{"compound": "BeFeSi", "space_group": "I4mm", "method": "HSE06", "computed band gap [eV]": 1.5}
{"compound": "TiNb", "space_group": "P4/nmm", "system": "(100) face, 13.0 Å film", "method": "r²SCAN", "computed band gap [eV]": 0.0}
{"compound": "ZrNH", "space_group": "F-43m", "system": "(110) surface, 7.0 Å film", "method": "r²SCAN", "computed band gap [eV]": 2.0}
{"compound": "Co3Ga2Al", "space_group": "P4/mmm", "method": "r²SCAN", "computed band gap [eV]": 0.0}
{"compound": "RuRh3Al8", "space_group": "Immm", "method": "PBEsol", "remark": "doubtful: it relaxed to a cell whose proportions differ from the given one's by over 8%", "computed band gap [eV]": 0.0}
{"compound": "CaAu2GeS4", "space_group": "I222", "method": "SCAN+rVV10", "computed band gap [eV]": 1.3}
{"compound": "Li4H16AsP3C4O12", "space_group": "P1", "method": "rVV10", "remark": "doubtful: the cell isn't fully relaxed", "computed band gap [eV]": 4.8}
{"compound": "KAu3Sn3", "space_group": "Pmmn", "system": "(010) face, 11.5 Å film", "method": "HSE06", "computed band gap [eV]": 0.0}
{"compound": "palladium", "system": "(311) face, 10.5 Å film", "method": "HISS", "computed band gap [eV]": 0.0, "experiment": "bulk Pd (Fm-3m): band gap 0 eV (a metal, no gap)"}
{"compound": "Zn2In2O5", "space_group": "R3m", "system": "(11-20) face, 3.4 Å film", "method": "HSE06", "computed band gap [eV]": 2.5, "experiment": "Zn2In2O5 (phase not stated): band gap 2.9 eV (3.6e+20 carriers per cm³)"}
{"compound": "Ta2NbRu2Cu", "space_group": "P4mm", "system": "(110) surface, 6.4 Å film", "method": "HSE12s", "computed band gap [eV]": 0.0}
{"compound": "HfPd2Cu", "space_group": "I4/mmm", "system": "(100) surface, 9.8 Å film", "method": "HSE06", "computed band gap [eV]": 0.0}
{"compound": "Cs2In3", "space_group": "I4/mmm", "method": "HSE06", "remark": "doubtful: the k-mesh, or the interpolation on it, may be too coarse", "computed band gap [eV]": 0.2}
{"compound": "Po3Bi2", "space_group": "R-3m", "system": "ultrathin sheet, 2 layers", "method": "rev-vdW-DF2", "remark": "doubtful: the gap is so narrow that the bands may be crossed or inverted", "computed band gap [eV]": 0.1}
{"compound": "ordered SrSi0.75Ge0.25F", "space_group": "Pm", "method": "GW (G0W0 from r2SCAN)", "computed band gap [eV]": 1.2}
{"compound": "AgAl5", "space_group": "P-3m1", "system": "(10-10) face, 9.9 Å film", "method": "PBEsol", "computed band gap [eV]": 0.0}